Crystal  Space group  Case  Functional  Remark  Result
Ir(111)-(2×2) with 0.25 ML of O in fcc sites  -  F atom (bonded to C; one of 5 alike) of intact adsorbed hexafluorobutadiene, surface coverage 0.98 nm⁻²  PBEsol ΔSCF on r2SCAN+rVV10 geometries  not checked against measurements; at best metastable, as a reacted form is lower; a bond of the surface opens  shift in fluorine 1s binding energy, referred to the vacuum level by adding the adsorbate-free surface's work function, from that of C-bonded F lying 1.31 Å from its heavy neighbor in C$_{4}$F$_{6}$ vapor -2.97 eV
PtSi growth on Si-terminated PtSi(011) (unit cell with b < a < c) by thermal ALD with sequential pulses of Pt(acac)2 and SiH$_{3}$N(CH$_{3}$)$_{2}$  -  doses: 10 Pa for 2 s then 100 Pa for 10 s, with 5 s purges, acac: acetylacetonate  a mean-field microkinetic model on rev-vdW-DF2 (worse than guessing on published processes)  this model missed its lab check; the model has no sink for the precursor's carbon, so any that stays limits growth; saturation is unsure, as dense layers rebuild the surface; no growth of PtSi, with solid SiO2 favoured; that may be false, as this functional puts deposition too far uphill  net growth per cycle (GPC) of Pt at 400 °C 0.00 atoms/nm²; net growth per cycle (GPC) of Si at 400 °C 0.00 atoms/nm²
amorphous SiO2 with 4.1 OH per nm²  -  MoCl5 adsorbed on a full inhibitor layer of 2,2,6,6-tetramethyl-3,5-heptanedione (enol) (bound by Hthd + OH* → C11H19O2* + H2O; 1.4 per nm²), 1.45 nm² cell, gas at 10 Pa  transition-state theory on r2SCAN+rVV10  not checked against measurements; one patch of a glass that a learned potential made; the reference layer relaxed to a lower form; the slab has a lower form; with estimated vibrations  log10 θ$_{eq}$ of the intact molecule at 400 °C, neglecting reactions -8.6
(2×1)-reconstructed Ge(100) surface with each dimer atom capped by a single H  -  band of the rock of CH2 bonded to C and N (mixed with the rock of CH3 bonded to C; rock of CH3 bonded to N; the higher in wavenumber of 2 such; 2 modes per cell) at the reacting site after the step Ge-H* + Hf(NEtMe)4 → Ge-Hf(NEtMe)3* + HNEtMe, 1.3 nm² supercell  GGA-PBEsol  the product may have lower forms  intensity-weighted band centre (harmonic) 1104 cm-1
gas-phase ion-pair formation e⁻ + Sn(O)Me2 → SnMe2⁺ + O⁻ + e⁻  -  -  B2GP-PLYP-D3(BJ)//ωB97X-D3(BJ)  not checked against measurements  thermochemical reaction threshold ΔE(0 K) 9.95 eV
PtAl2  Fm-3m  interstitial N, most stable site, N next to 4 Al and 1 Pt  r²SCAN  -  nearest N–Al separation 2.00 Å; nearest N–Pt separation 2.06 Å; distance between the N atom and the closest Pt site of the perfect lattice 1.47 Å
aqueous [MoO$_{2}$(C$_{6}$H$_{5}$O$_{7}$)(OH)]²⁻ ion  -  octahedral, singlet, ligand bound by 1 alcohol O and 2 carboxyl O, protonated at carboxyl O; ligand, in any protonation state: citrate  ωB97M-V/SMD//B3LYP-D4 with 12 explicit outer waters  -  net IAO charge on the outer-sphere waters -0.42 e
initially bare Cu(111), after adsorbing 4.6 Br per nm²  -  reaction HBr(g) → Br(surface) + 1/2 H2(g), 0.66 nm² cell  r2SCAN+rVV10  this method missed its lab check  integral reaction energy at this coverage, averaged from zero coverage -1.69 eV
layer of (100)-oriented o-Hf$_{0.5}$Zr$_{0.5}$O$_{2}$ with an amorphous SiO$_{2}$ underlayer  -  Si atom (bonded to 4 O at 1.58 to 1.62 Å; 5.9 Å into the amorphous SiO2 from the interface) in a stack  HSE  one small model of the interface; the alloy is an ordered stand-in  Si IAO charge (ground state) 1.86 e
single H2O inserted into amorphous In-Ga-Zn oxide (3:1:2 cation ratio) as an intact molecule or an OH pair  -  mean over near-void sites  HISS  a learned potential made the glass; not checked against measurements, and a related check on crystals missed  energy of the dissociated state (two OH groups) relative to the molecular state -0.77 eV
reaction of Si(OH)$_{3}$(OB(OH)$_{2}$) with H$_{2}$O$_{2}$ in water to form B(OH)$_{2}$(OOH) and Si(OH)$_{4}$  -  undissociated solutes at 1 mol L⁻¹ in pure water, no explicit solvent molecules  PBE0-D3(BJ)/SMD//B3LYP-D4  checked against only a few measurements  free-energy change ΔG from reactants to products at 25 °C 5.6 kJ mol⁻¹
one H sitting in an O vacancy of amorphous Ga-Zn oxide having Ga:Zn = 1:2  -  mean over 3 sites with 4 Zn around the site, Fermi level at the conduction band minimum, against ½O2 and ½H2  HSE  a learned potential made the glass; not checked against measurements; some of its traps are shallow in r2SCAN, and may ionise in a larger cell  defect formation energy E^f[X^q] for q = -1 4.37 eV
H at the coincidence-site interface formed by Cu(111) and 3C-SiC($\bar{1}$$\bar{1}$$\bar{1}$) with C termination  -  0.72 nm² of interface per solute atom, surface cell ratio 13:9, relative rotation 13.9°, residual SiC strain -1.4% / -1.4%  RPBE  the same calculation in r2SCAN missed its lab check; an idealized interface, with no sites tried inside the SiC  Rice-Wang embrittlement energy per solute atom, signed negative for embrittlers and positive for cohesion enhancers, solute ending up on the Cu fracture surface -0.05 eV
HF-dosed m-ZrO$_{2}$($\bar{1}$11), initially clean, at an uptake of 6.8 HF nm⁻²  -  removal of one surface atom as ZrF4(g), surface unit cell of 1.33 nm²  RPBE//r2SCAN+rVV10  not checked against measurements; a rebuilt layer, which a real surface needn't reach; an upper bound  ΔE$_{rem}$ (minimum over sites found, any ligands supplied by the surface) 3.54 eV
amorphous Al$_{2}$O$_{3}$ with 7.2 OH/nm²  -  reaction [C5H7O2]* + Ru(tmm)(CO)3 → [C5H7O2]Ru(tmm)(CO)2* + CO (Ru(tmm)(CO)3 = tricarbonyl(trimethylenemethane)ruthenium) at a full inhibitor layer of acetylacetone (enol) (bound by Hacac + OH* → C5H7O2* + H2O; 3.6 per nm²), 1.11 nm² surface unit cell  r2SCAN+rVV10  an unconfirmed saddle; one patch of a glass that a learned potential made; the slab has a lower form  q$_{Bader}$ of the reacting O atom at the transition state -1.21 e; q$_{Bader}$ of the reacting Ru atom at the transition state 0.89 e; q$_{Bader}$ of the reacting C atom at the transition state 1.14 e
NiSi  Pnma  interstitial O  r²SCAN  not checked against measurements  E$_{f}$ − E$_{f}$,min for O sites, Ni-rich limit bounded by zero native defect formation energy 0.31 eV; E$_{f}$ − E$_{f}$,min for O sites, Si-rich limit bounded by zero native defect formation energy 2.06 eV; ΔE$_{f}$ relative to the most stable O site (midpoint chemical potentials) 1.01 eV
Si$_{3}$N$_{4}$/GaN (polar faces)  -  N atom (bonded to 3 Si at 1.71 to 1.84 Å; 5.7 Å into the amorphous Si3N4 from the interface at the Ga face (0001) of GaN) in a stack  r2SCAN ΔSCF on HSE06 geometries  atoms' shifts narrowly missed their lab check; one small model of the interface; includes this model's interface dipole  nitrogen 1s binding energy minus its average over the interior of the GaN 0.21 eV
gaseous SiMe3(NEt2)  -  name: (diethylamino)trimethylsilane  r2SCAN-D4//ωB97X-D3(BJ)  not checked against measurements  ionisation energy (vertical) 7.42 eV; adiabatic ionization potential 7.10 eV
isolated neutral Ar–W diatomic system  -  lowest state found, E(AB) − E(A) − E(B)  scalar-relativistic Hartree-Fock  not checked against measurements; lacks spin-orbit coupling, which matters here  pair potential V(r) at r = 2.8 Å 0.489 eV; pair potential V(r) at r = 3 Å 0.317 eV; pair potential V(r) at r = 3.25 Å 0.183 eV
substrate-free HfO$_{2}$ film 5 cation layers thick, cut parallel to the ($\bar{1}$11) plane of the monoclinic P21/c crystal  -  double-sided HF adsorption, 1 per side per 44 Å² cell  one-shot HSE06 on r2SCAN+rVV10 orbitals and geometries  not checked against measurements; sensitive to the arrangement of H; the k-mesh can miss a band edge  electron affinity E$_{ea}$ of the termination with the higher vacuum energy, using the bulk conduction band edge 2.58 eV; electron affinity χ of the lower-E$_{vac}$ face, referenced to the bulk conduction band minimum 1.85 eV
Ti-doped tetragonal Hf$_{0.5}$Zr$_{0.5}$O$_{2}$ (P42/nmc) with 6.25% of the cation sites substituted  -  film constrained in plane to the (001) net of the polar phase, biaxially strained by -3%, own lowest-energy orientation, alloy modeled by one Hf$_{15}$Zr$_{15}$Ti$_{2}$O$_{64}$ SQS  r2SCAN+rVV10  not checked against measurements  shortest axis of the pseudocubic unit cell 4.868 Å; intermediate pseudocubic lattice parameter 5.086 Å; longest pseudocubic lattice constant 5.268 Å
gaseous AlMe(NMe2)2⁻  -  doublet, anion of: bis(dimethylamido)(methyl)aluminium  ωB97X-D3(BJ)  the ion is at best metastable  zero-point vibrational energy 5.382 eV
Ge–O bond cleavage in Ge(OGeH$_{3}$)(OH)$_{2}$-OGeH$_{3}$ (a cluster model of GeO$_{2}$) by H$_{2}$O$_{2}$ in aqueous solution with the reagent's O–O bond left intact  -  extra explicit waters: 3, etchant: 1 M, mechanism: associative  r2SCAN-D4/SMD//B3LYP-D4  this method missed its lab check; the change with temperature is unreliable; a lower path may exist  log10 of the pseudo-first-order Eyring rate constant per bond in s⁻¹ at 80 °C and 1 mol/L etchant 3.2
gas-phase reaction Bi(NMe2)3 → BiH(NMe2)2 + MeN=CH2  -  -  PBE0-D3(BJ)  not checked against measurements  ΔH$_{rxn}$ at 298 K 105.8 kJ mol⁻¹; reaction entropy at a temperature of 298 K and a pressure of 1 bar 178 J/(mol K)